a free-standing (101) film of 5 cation layers cut from tetragonal (P42/nmc) ZrO2, indexed on a 3.6 × 3.6 × 5.2 Å cell, with 2 H2O taken up on each face per 45 Å² cell / r2SCAN on r2SCAN+rVV10 geometries (remark: not checked against measurements) / total energy referenced to the bulk monoclinic (P21/c) crystal and isolated H<sub>2</sub>O molecules at T = 0 K: 158.1 meV per cation / energy of the uncleaved crystal above the bulk monoclinic phase (space group P21/c): 79.8 meV per cation
unsupported 6-cation-layer HfO<sub>2</sub> (100) slab cleaved from the centrosymmetric orthorhombic Pbcn phase, reference cell for hkl: 4.9 × 5.7 × 5.2 Å, adsorbate loading per face: 2 H<sub>2</sub>O per 30 Å² / LDA on r2SCAN+rVV10 geometries (remark: not checked against measurements) / total energy referenced to the bulk monoclinic (P21/c) crystal and isolated H<sub>2</sub>O molecules at T = 0 K: 68.2 meV per cation / energy of the uncleaved crystal above the bulk monoclinic phase (space group P21/c): 184.9 meV per cation
t-Hf<sub>0.5</sub>Zr<sub>0.5</sub>O<sub>2</sub> (110) slab in vacuum (P42/nmc, 8 cation layers), cations ordered in alternating Hf and Zr planes, 2 H<sub>2</sub>O added to each face of the 26 Å² surface cell, Miller indices for a 3.6 × 3.6 × 5.2 Å cell / r2SCAN+rVV10 (remark: not checked against measurements; it may have no barrier to the lower form; only metastable) / total energy referenced to the bulk monoclinic (P21/c) crystal and isolated H<sub>2</sub>O molecules at T = 0 K: 45.8 meV per cation / excess energy over the most stable geometry identified for the same slab: 16 meV per cation